Simulation summary

Compound	Symmetry	Case	Method	Remark	Result
the aqueous cleavage of the Ta-O bond of TaO(OH)2-OTaO(OH)2 (a cluster model of Ta2O5) by H2SO4	-	3 further explicit waters, etchant at 1 mol/L, its parts already together, a path on which the metal first binds the new group	ωB97M-V/C-PCM//B3LYP-D4	this method missed its lab check; the metal has fewer neighbors than in many solids, so may react far more easily than its film; the metal may hold too few waters; ωB97M-V's barriers on metals are below measured ones; forms with a further bridge, which can be much lower, were left out	log10(k_Eyring/s⁻¹) per bond at 25 °C with 1 mol/L pre-associated etchant -1.4
antipolar orthorhombic (Pbca) HfO₂ doped with 12.5 cat.% Ce	-	lattice-matched to the polar phase's (111) plane under 0% biaxial strain, own minimum-energy orientation, cation disorder from a single Hf₂₈Ce₄O₆₄ SQS	HSE06 on r²SCAN+rVV10 geometries	not checked against measurements	energy relative to the polar orthorhombic Pca2_1 film -3.3 meV per formula unit
TiSi (titanium monosilicide)	Pnma	point defect Sbᵢ	PBEsol on r²SCAN geometries	not checked against measurements; it pushes an atom of Si off its site	Sb defect formation energy (reference: elemental bulk Sb) 5.54 eV
Ni(CH₂CHCH₂)* + O* -> Ni* + CH₂CHCH₂O* on nickel(111)	-	-	r²SCAN+rVV10//rev-vdW-DF2	the same calculation in rev-vdW-DF2 missed its lab check; only an estimate, as no saddle converged	activation barrier from reactants adsorbed at infinite separation 1.51 eV
H/Ge(001)-(2×1), H-covered everywhere but the reaction site	-	reaction CH2CH(CH3)2* → H* + CH2C(CH3)2(g) (β-hydride elimination; the group's β H atom goes to the Ge atom that bore the alkyl) at the two atoms of one dimer (Ge-CH2CH(CH3)2 and Ge-H), cell cross-section 2.56 nm² parallel to the surface	transition-state theory on HSE06-D3(BJ)//r²SCAN+rVV10	not checked against measurements	decadic logarithm of the kinetic constant for passing over the barrier, k in s⁻¹, at 300 °C -12.4; decadic logarithm of the kinetic constant for passing over the barrier, k in s⁻¹, at 400 °C -8.4; decadic logarithm of the kinetic constant for passing over the barrier, k in s⁻¹, at 500 °C -5.5
aqueous etch step in which F⁻ breaks the Si-O bond of Si(OH)₃-OH	-	associative path, 1 extra explicit water, 1 M etchant	ωB97M-V/SMD//B3LYP-D4	this method missed its lab check; with so few waters the barrier may be far off	largest free energy barrier at 25 °C measured from the reactants or any preceding minimum 57.1 kJ mol⁻¹; log₁₀(k_TST/s⁻¹) per bond (25 °C, [etchant] = 1 M) 2.8; log10 k_Eyring (second order, per bond, k in L mol⁻¹ s⁻¹, dilute limit, 25 °C) 5.2
zincblende gallium phosphide	-	point defect W_{Ga}, charge -1, atom: P with 1 W at 2.33 Å and 3 Ga at 2.36 Å, 2.3 Å from the defect	r²SCAN ΔSCF	such values missed their lab check, which had only other elements; one k-point can split like atoms by about 0.3 eV	P 2p core-level shift relative to the perfect crystal -0.51 eV; initial-state term of ΔEB(P 2p) (defective minus perfect crystal) -0.53 eV; ΔEB(P 2p) due to final-state effects (vs. the pristine host) 0.02 eV
the reaction Cu(hfac)(vtms)* → Cu(CF3C(O)CC(CF3)O)(vtms)* + H* on Al-terminated θ-CuAl2(001) precovered with 21.9 Cu per nm²	-	1.83 nm² cell, hfac: hexafluoroacetylacetonate, vtms: vinyltrimethylsilane, SiC5H12	harmonic transition-state theory on rev-vdW-DF2	this method missed its lab check on clean surfaces' barriers; the surface itself rearranges; the layer rearranges into a lower form than its reference; it may split as it lands; counts from the reactant's rearranged layer; the top may be too high, as its layer is in a higher form than the reactant's; the layer is metastable; may be too fast, as any rise to the separated fragments isn't counted	lg(k_fwd/s⁻¹) at 200 °C -4.0; lg(k_fwd/s⁻¹) at 300 °C -1.0; lg(k_fwd/s⁻¹) at 400 °C 1.0
SiH3(NiPr2) adsorbed on fluorinated bixbyite Y2O3(111), with 3.1 bridging F per nm²	-	coverage 0.52 per nm², intact	rev-vdW-DF2//r²SCAN+rVV10	not checked against measurements	energy of adsorption, negative when adsorption is favorable -0.97 eV
β-silicon nitride	-	Oᵢ–Hf_{Si} center, charge -1, spin 1/2, about C1 symmetry, nucleus: N with 2 Si at 1.70 to 1.78 Å and 1 Hf at 2.08 Å, 2.06 Å from the atom with the most spin	hybrid DFT (HSE06)	this charge is never the stable one	¹⁴N HFC principal value Aii (lowest in magnitude) -10.8 MHz; intermediate-magnitude principal value of the ¹⁴N hyperfine tensor -11.0 MHz; ¹⁴N hyperfine A-tensor eigenvalue with the largest absolute value 66.2 MHz; core-polarization correction to the ¹⁴N Fermi-contact hyperfine coupling -26.0 MHz
Al diffusion along the coincidence interface of Cu(111) with Al-terminated wurtzite AlN(0001)	-	13:9 heterointerface supercell, azimuthal angle 13.9°, misfit strain of -2.2% and -2.2% accommodated in AlN	RPBE	the same calculation in r2SCAN missed its lab check; an idealized interface	ΔE_seg (reference: most stable solute site in bulk Cu, negative = segregation favored) 0.00 eV
polar orthorhombic (Pca21) ZrO2 with C on 3.12% of the anion sites and compensating vacancies on 3.12% of the O sites	-	stress-free, Zr32C2O60 cell	r²SCAN+rVV10	-	average Born effective charge of Zr 5.31 e; average Born effective charge of O -2.72 e; average Born effective charge of C -3.52 e
W incorporated on an interfacial Sc lattice site in a commensurate Al₃Sc(111)/Ti(0001) heterostructure	-	solute coverage 1 atom per 0.87 nm², 1:4 coincidence cell, 0° rotation, Ti strained -1.6% and -1.6%	DFT (PBEsol)	the same calculation in r2SCAN missed its lab check; an idealized interface, with no sites tried inside the Ti; the conductor would break within itself first	Rice-Wang change in work of separation per solute atom, solute on the Ti fracture surface (negative if embrittling) 3.83 eV
m-zirconia	-	point defect Ru_{Zr}, charge 0, spin 1, about C1 symmetry, nucleus: O with 1 Ru at 2.06 Å and 3 Zr at 2.18 to 2.31 Å, 2.06 Å from the atom with the most spin	r²SCAN on HSE06 geometries	in a test radical the isotropic part was over 25% off the all-electron value	¹⁷O Fermi contact term -8.86 MHz; electron–nuclear dipolar coupling constant T for ¹⁷O (A∥ = A_iso + 2T) 3.52 MHz
an extra C atom in amorphous Ta50Si20N30	-	in one cell, at the highest saddle of the easiest endless path, with nearby atoms Si 1.89, Si 1.90, Ta 2.12, Ta 2.17, Ta 2.34 Å away, without zero-point energy	DFT (r2SCAN)	not checked against measurements; a most stable site has a host atom moved to another place, and a lower one may have been missed; for H in metallic glasses such barriers are mostly above the measured ones; a learned potential made the glass	diffusivity activation energy (Ea) 2.55 eV
polar orthorhombic (Pca2_1) HfO₂, La on 12.5% of cation sites, Si on 6.25% of cation sites, compensating O vacancies on 3.12% of O sites	-	zero stress, single Hf₂₆La₄Si₂O₆₂ SQS, single domain, axis 1 ∥ long axis, axis 3 ∥ P (fluorite reference)	hybrid DFT (HSE06)	not checked against measurements	elastic tensor component C44 49 GPa; elastic tensor component C55 46 GPa; elastic tensor component C66 88 GPa
interstitial H in amorphous In2O3 (in cells of 150 atoms)	-	average over samples, Fermi energy at the conduction band bottom, with respect to ½H₂	DFT (r2SCAN)	a learned potential made the glass; not checked against measurements	defect formation energy at the lowest-energy site, q = +1 -1.79 eV; formation energy at the most stable site in charge state -1 (hydride only at charge -1) 1.42 eV
reaction Rh(EtCp)(CO)2* → Rh(CO)2* + (EtCp)* on Rh(111) precovered with 7.6 CO per nm²	-	1.57 nm² of surface per periodic cell	harmonic transition-state theory on RPBE//rev-vdW-DF2	only an estimate, as no saddle converged; may be too fast, as any rise to the separated fragments isn't counted	lg(k_fwd/s⁻¹) at 200 °C -5.5; lg(k_fwd/s⁻¹) at 300 °C -1.9; lg(k_fwd/s⁻¹) at 400 °C 0.6
wurtzite AlN(0001) capacitor with shorted WSi₂(110) electrodes	-	8 cation planes thick, tetragonal WSi2 strained to fit the film, abrupt single-domain model, polarized from bottom to top, with one N vacancy in the outermost layer at the top interface, one per 75 Å², neutral cell, planes counted from the interface that the polarization points away from	r²SCAN+rVV10	not checked against measurements; an electrode reconstructed	Fermi-level-referenced band shift from the defect at cation plane 7 -0.07 eV; Fermi-level-referenced band shift from the defect at cation plane 8 -0.16 eV
decomposition of adsorbed MoO₂ to adsorbed MoO and adsorbed O on silicon-terminated Mo₃Si(110) with 14.8 preadsorbed silicon atoms per square nanometer	-	1.35 nm² of surface per periodic cell	r²SCAN+rVV10//rev-vdW-DF2	this method puts whole depositions too far uphill; the surface itself rearranges; a ligand has nearly left the adsorbed molecule; an adsorbed state may be short-lived; the layer has a lower arrangement that the search missed	ΔE of reaction with adsorbates at infinite separation -1.22 eV
Mo (molybdenum)	Im3̄m	cleavage fracture on a (100) plane decorated with Sc_Mo substitutional defects, Sc coverage 2.52 atoms nm⁻² or 1 per 4 primitive 1×1 cells, no net cell charge, cleavage through a 1.58 Å interlayer gap	DFT (r2SCAN)	r2SCAN probably overstates the clean faces' magnetism	unrelaxed W_sep at large separation 6.930 J/m^2
non-crystalline Ga-Zn oxide of metal composition Ga:Zn = 5:1	-	Ga atom (bonded to 5 O at 1.83 to 2.05 Å) (the higher in coupling of 2 such), pristine structure from quench run 8	r²SCAN with semicore states	such values missed their lab check; a learned potential made the glass	quadrupole interaction constant C_Q of the ⁷¹Ga nucleus -16.5 MHz
(1̄11) face of bare monoclinic HfO₂	-	ordered monolayer of the carboxylic acid C7H5F9O2 (R-COOH → RCOO* + H*, R = 1H,1H,2H,2H-perfluorohexyl, H* on a surface anion), coverage 2.29 molecules nm⁻², 1 per surface cell	rev-vdW-DF2	-	no. of gauche bonds in tails 0 per cell; average number of bonds anchoring the adsorbate to the surface 2 per molecule; average O–Hf bond length (molecule–surface) 2.20 Å
protonolysis reaction W(CH₃)₄(OH)₂(g) + H₂O(g) → W(CH₃)₃(OH)₃(g) + CH₄(g)	-	-	PBE0-D3(BJ)//ωB97X-D3(BJ)	the same calculation in ωB97M-V missed its lab check on activation energies	H(TS) − H(separated reactants) at 298 K on the singlet (S = 0) surface 55.2 kJ mol⁻¹
near-interface C interstitial in nitrided SiO₂/4H-SiC on the polar faces	-	5.6 Å into the amorphous SiO2 from interface 2, the C face, (000-1), of 4H-SiC against nitrided SiO2, bonded to 2 O + 1 Si at charge +2, bonded to 1 O + 2 Si at charge -2, Fermi level at the VBM of 4H-SiC, against graphite	HISS	one site in one model; not converged with the cell's size; not checked against measurements	formation energy of the +2 charge state 1.74 eV
amorphous InGaZnO_x (In/Ga/Zn molar ratio 3/1/1)	-	Ga atom (with a share of the trapped electrons; neighbours O at 1.90, 1.91, 2.09 and 2.21 Å; nearest metal In at 2.65 Å; 1.59 Å from the defect) at an O vacancy (charge 0; the missing O was bonded to 1 In and 2 Ga; nearest metals In at 1.5 Å, Ga at 1.6 Å, Ga at 2.4 Å, Zn at 2.7 Å and In at 3.4 Å)	DFT (r2SCAN)	not checked against measurements; a learned potential made the glass; with the core hole its sign may differ	initial-state Ga 1s core-level shift (CLS) from the mean Ga binding energy in the defect-free film 0.60 eV; initial-state ΔBE(Ga 1s) vs. the same atom without the defect 0.45 eV
zircon-type hafnium silicate	-	Ti_{Hf}–Al_{Si} center, charge +2, spin 3/2, about C1 symmetry, nucleus: O with 1 Si at 1.63 Å, 1 Hf at 2.27 Å and 1 Ti at 2.30 Å, 4.04 Å from the atom with the most spin	r²SCAN on HSE06 geometries	in a test radical the isotropic part was over 25% off the all-electron value	¹⁷O Fermi contact term -28.8 MHz; electron–nuclear dipolar coupling constant T for ¹⁷O (A∥ = A_iso + 2T) -18.2 MHz
MoP (molybdenum phosphide)	P6̄m2	vacancy-assisted Au migration, on the P sublattice, in a pair with one P vacancy	PBEsol on r²SCAN geometries	not checked against measurements	impurity–vacancy binding energy (positive if attractive) 0.06 eV
InAlP2 (P-4m2) with Cd on 6.25% of the In sites (6.8×10²⁰ cm⁻³)	-	ordered alloy, periodic array of neutral dopants, at the undoped r2SCAN lattice, no spin-orbit coupling	LAK on r²SCAN geometries	not checked against measurements	band velocity at EF normalised to the undoped value after correction for band folding by the dopant array 0.96; fraction of spectral weight remaining in the unfolded band at the Fermi surface (FS) 83 %; Cd band character at EF 5.0 %; projected weight of the undoped band on the atom to be replaced, at the Fermi surface 1.1 %
bare Ir(111)	-	band of the rock of CH2 bonded to C and Ir (mixed with the rock of CH3 bonded to C; one mode per cell) at the reacting site before the step Et* + H* → C2H6 (earlier: C2H6 dissociates at a bond to H), 1.0 nm² cell	r²SCAN+rVV10	-	contribution of the assigned motion to the band 75 %
amorphous InGaZnO_x (In/Ga/Zn molar ratio 2/3/1)	-	O atom (neighbours In at 2.06 Å (which has 6 O), In at 2.09 Å (4 O), In at 2.12 Å (6 O); 3.33 Å from the defect) at an O vacancy with one H 4.0 Å away (charge 0; as H on metal; the missing O was bonded to 2 In and 2 Ga; the metals nearest to the vacant site are In at 1.7 Å, Zn at 1.8 Å, Ga at 2.2 Å, Ga at 3.2 Å and Ga at 3.6 Å)	LAK on r²SCAN geometries	not checked against measurements; a learned potential made the glass; it may ionize in a larger cell; this form is never the stable one in HSE06	¹⁷O isotropic hfcc -54.8 MHz; smallest-magnitude principal component of the oxygen-17 hyperfine interaction -44.9 MHz; principal ¹⁷O hyperfine coupling constant of intermediate magnitude -45.2 MHz; principal ¹⁷O hyperfine coupling constant of largest magnitude -74.2 MHz
Pd_2 on clean TaC(100)	-	most stable cluster geometry obtained, surface reaction not included	RPBE	the same calculation in r2SCAN+rVV10 missed its lab check	−E_form per atom of the adsorbed cluster, relative to isolated adatoms (positive = stable) 0.21 eV; reaction energy for cluster(N) → cluster(N−1) + isolated adatom, all adsorbed 0.41 eV; mean adsorption energy per atom relative to free atoms (positive = exothermic) 2.84 eV